Sr2Au4Zn3Bi (P-4m2, #115) was studied in DFT-r2SCAN, where its spectral width of the indefinite-permittivity range equals 0.00 eV and its ⟨ε_2^inter⟩ (800–2500 nm) equals 50.

Within DFT-r2SCAN, Hf3Zr2In3 (Pmmm, #47) is found to have a spectral width of the indefinite-permittivity range of 0.00 eV and a ⟨ε_2^inter⟩ (800–2500 nm) of 43.

Within DFT-r2SCAN, MgIn5Sn4 (P4/mmm, #123) is found to have a spectral width of the indefinite-permittivity range of 0.00 eV and a ⟨ε_2^inter⟩ (800–2500 nm) of 75.

Ba3Au4Si4 (C2/m, #12) was studied in DFT-r2SCAN, where its spectral width of the indefinite-permittivity range equals 0.00 eV and its ⟨ε_2^inter⟩ (800–2500 nm) equals 27.

BaPt2Sn2 (P2_1/m, #11) was studied in DFT-r2SCAN, where its spectral width of the indefinite-permittivity range equals 0.00 eV and its ⟨ε_2^inter⟩ (800–2500 nm) equals 39.

RhAgSn4 (I4/mcm, #140) was studied in DFT-r2SCAN, where its spectral width of the indefinite-permittivity range equals 0.00 eV and its ⟨ε_2^inter⟩ (800–2500 nm) equals 46.

Within DFT-r2SCAN, YAuGa (Pnma, #62) is found to have a spectral width of the indefinite-permittivity range of 0.00 eV and a ⟨ε_2^inter⟩ (800–2500 nm) of 26.

Within DFT-r2SCAN, Nb5W3 (P4/mmm, #123) is found to have a spectral width of the indefinite-permittivity range of 0.00 eV and a ⟨ε_2^inter⟩ (800–2500 nm) of 36.

Hf8Zr3 (R-3m, #166) was studied in DFT-r2SCAN, where its spectral width of the indefinite-permittivity range equals 0.00 eV and its ⟨ε_2^inter⟩ (800–2500 nm) equals 25.

Within DFT-r2SCAN, Hf2V3Ni (R-3m) is found to have a spectral width of the indefinite-permittivity range of 0.00 eV and a ⟨ε_2^inter⟩ (800–2500 nm) of 58.

Y3Rh2AgIn3 (P-62m, #189) was studied in DFT-r2SCAN, where its spectral width of the indefinite-permittivity range equals 0.00 eV and its ⟨ε_2^inter⟩ (800–2500 nm) equals 31.

Ag4AuSb (Pm, #6) was studied in DFT-r2SCAN, where its spectral width of the indefinite-permittivity range equals 0.00 eV and its ⟨ε_2^inter⟩ (800–2500 nm) equals 46.